First-principles data

Compound  Case  Method  Remark  He–host nearest-neighbor distance [Å]  Number of nearest neighbours of He
single He atom inserted into amorphous Ru50Ta50  mean over cells, at the most stable site  r2SCAN  a learned potential made the glass  1.94  1.7